Calculated properties

Q: What does r²SCAN+D3(BJ) give for PoBiBr in P3m1 (+1% uniaxial strain along [11-20])?
A: The computed energy gap is 0.94 eV.

Q: What does DFT (r2SCAN) give for Cd2Zn2Se3Te in C2 (+1% biaxial strain in the (001) plane, other dimensions held)?
A: The computed energy gap is 1.18 eV.

Q: What does N12 give for orthorhombic Pt$_{3}$GeS$_{4}$ in Pmm2?
A: The computed energy gap is 0.00 eV.

Task: estimate the hybrid DFT (HSE06) result for Al4N2AsSb in Pmm2.
Answer: computed energy gap 0.00 eV

Q: What does hybrid DFT (HSE06) give for tetragonal Mg$_{2}$Ge in P4/nmm?
A: The computed energy gap is 0.00 eV.
Experimentally, Mg2Ge (Fm-3m) has a band gap of 0.53 eV (300 K, indirect).

Task: estimate the GFN1-xTB (tight binding) result for anatase (TiO$_{2}$) (-0.5% uniaxial deformation along [100]).
Answer: computed energy gap 1.71 eV
Experimentally, unstrained TiO2 (anatase, I41/amd) has a band gap of 3.26 eV.

Task: estimate the HISS result for tetragonal CH$_{4}$As$_{2}$O in P$\bar{4}$2$_{1}$m (under 3 GPa pressure).
Answer: computed energy gap 1.58 eV

Task: estimate the r²SCAN0 result for orthorhombic InAl$_{3}$P$_{4}$ in Amm2 (+2% (100) biaxial strain, out-of-plane dimension fixed).
Answer: computed energy gap 2.88 eV